Ba$_2$PbTaO$_6$ (No. 148), (0001) surface plane by LDA → work function Φ 3.55 eV
orthorhombic Ruddlesden–Popper La$_4$Ni$_3$O$_{10}$ (No. 64), (171) surface plane by r²SCAN → work function Φ 4.98 eV
cubic BaNbO$_3$, (110) surface plane by r²SCAN → work function Φ 2.97 eV
rocksalt ZrC, (100) surface plane by r²SCAN → work function Φ 4.10 eV; vs measured: ZrC (Fm-3m): work function 3.8 eV
Pb$_4$Bi$_3$ (No. 176), (10-10) surface plane by r2SCAN+rVV10 → work function Φ 4.08 eV
SrHf$_3$S$_6$ (No. 12), (130) surface plane by r2SCAN+rVV10 → work function Φ 3.82 eV
Ni$_2$Be$_3$Si (No. 164), (0001) surface plane, ISPIN = 1 by PBEsol → work function Φ 4.36 eV
TcRuB$_4$ (No. 59), (101) surface plane by r²SCAN → work function Φ 4.81 eV
Ag3Cd3In (Ama2), (100) surface by PBEsol → work function Φ 4.39 eV
Sc$_3$HfTe$_4$ (No. 164), (10-11) surface plane by r²SCAN → work function Φ 3.65 eV
ErHg$_2$Cd (No. 225), (110) surface plane by LDA → work function Φ 4.39 eV
L12 HfPt$_3$ (No. 221), (221) surface plane by r²SCAN → work function Φ 4.62 eV
ThCu$_5$Sn (No. 62), (112) surface plane by r2SCAN+rVV10 → work function Φ 3.89 eV
Pr$_2$Zn$_4$AsSe$_3$S$_2$ (No. 160), (11-20) surface plane by PBEsol → work function Φ 3.87 eV
C15 ZrCr2 (Fd-3m), (331) surface, no spin by PBEsol → work function Φ 3.69 eV
Ta$_2$Os$_4$ZnSn (No. 123), (001) surface plane by r²SCAN → work function Φ 3.98 eV